DFT results

| compound | case | theory | remark | result |
|---|---|---|---|---|
| amorphous organosilicate dielectric (SiCOH) averaging 0.33 methyl groups per silicon atom (simulated as Si30C10O55H30) | reaction Si-O + HBr → Si-Br + H-O of one molecule with one Si-O bond, site selected for a low-energy activated complex, Si–O distance 1.65 Å, first shell of 3 O and 1 C for the attacked Si and 2 Si for the leaving O, Si–O–Si = 122° | transition-state theory on r2SCAN+rVV10 | not checked against measurements; the glass is a bond-switching model; rough, as the saddle's unstable mode wasn't resolved; no tunnelling or back reaction | log10 prefactor (s⁻¹, incl. ZPE term, 25 °C) 10.5; log₁₀ of the elementary-step rate constant in s⁻¹ once the molecule has reached the bond, at 400 °C 2.4; lg r at 400 °C (reaction frequency r per bond in s⁻¹, gas uptake equilibrated at 1 bar) -1.4; log10 prefactor (s⁻¹, incl. ZPE term, 400 °C) 11.2; log₁₀ of the elementary-step rate constant in s⁻¹ once the molecule has reached the bond, at 900 °C 6.3; lg r at 900 °C (reaction frequency r per bond in s⁻¹, gas uptake equilibrated at 1 bar) 1.5 |
| GeS2 with an amorphous structure | reaction S-S + NH3 → S-NH2 + H-S of one molecule with one S-S bond, at one 2.06 Å bond picked as typical, with the attacked S bonded to 2 S, and the leaving S to 1 S and 1 Ge at an angle of 96° to the bond | transition-state theory on r2SCAN+rVV10 | not checked against measurements; a learned potential made the glass; no tunnelling or back reaction | log10 prefactor (s⁻¹, incl. ZPE term, 900 °C) 12.0 |
| compacted amorphous SiO2 | reaction Si-O + HCl → Si-Cl + H-O of one molecule with one Si-O bond, for one 1.64 Å Si–O bond chosen for its low-energy transition state, attacked Si coordinated by 4 O, leaving O by 2 Si, Si–O–Si angle 133° | transition-state theory on r2SCAN+rVV10 | not checked against measurements; the glass is a bond-switching model; rough, as the saddle's unstable mode wasn't resolved; a higher saddle may lie on the way; no tunnelling or back reaction | log10 prefactor (s⁻¹, incl. ZPE term, 25 °C) 12.2; log₁₀ of the elementary-step rate constant in s⁻¹ once the molecule has reached the bond, at 400 °C 7.5; lg r at 400 °C (reaction frequency r per bond in s⁻¹, gas uptake equilibrated at 1 bar) 0.0; log10 prefactor (s⁻¹, incl. ZPE term, 400 °C) 12.1; log₁₀ of the elementary-step rate constant in s⁻¹ once the molecule has reached the bond, at 900 °C 9.4; lg r at 900 °C (reaction frequency r per bond in s⁻¹, gas uptake equilibrated at 1 bar) 2.2 |
| borophosphosilicate glass (Si28B6P4O75, B:P:Si = 3:2:14) | reaction B-O + HBr → B-Br + H-O of one molecule with one B-O bond, attack on B with 3 O ligands, at one bond of length 1.38 Å selected for a low TS, leaving O attached to 1 B and 1 Si at 127° relative to the bond | transition-state theory on r2SCAN+rVV10 | not checked against measurements; the glass is a bond-switching model; no tunnelling or back reaction | log10 prefactor (s⁻¹, incl. ZPE term, 900 °C) 12.5 |
| La2Si2O7 with an amorphous structure | reaction Si-O + H2 → Si-H + H-O of one molecule with one Si-O bond, reaction at Si in 4-fold O coordination, cleaving a representative 1.63 Å bond to O that is linked to 1 Si and 2 La at 103° and 134° to the cleaved bond | transition-state theory on r2SCAN+rVV10 | not checked against measurements; a learned potential made the glass; other bonds change too; the highest of 2 saddles; includes the molecule's move from another atom, where it may react more easily; no tunnelling or back reaction | log10 prefactor (s⁻¹, incl. ZPE term, 25 °C) 12.7; log10 prefactor (s⁻¹, incl. ZPE term, 400 °C) 12.7; log10 prefactor (s⁻¹, incl. ZPE term, 900 °C) 12.6 |
| amorphous hydrogenated carbon (a-C:H) containing 36 at.% hydrogen (C96H54 model) | reaction C=C + HBr → C(Br)-CH of one molecule with one C=C bond, at one 1.34 Å bond picked as typical, with the attacked C bonded to 1 H and 2 C, and the double bond's other C to 3 C at angles of 114° and 123° to the bond | transition-state theory on r2SCAN+rVV10 | not checked against measurements; the glass is a bond-switching model; other bonds change too; the highest of 2 saddles; the molecule is no longer intact at the start; no tunnelling or back reaction | log10 prefactor (s⁻¹, incl. ZPE term, 25 °C) 12.2; log10 prefactor (s⁻¹, incl. ZPE term, 400 °C) 12.3; log10 prefactor (s⁻¹, incl. ZPE term, 900 °C) 12.4 |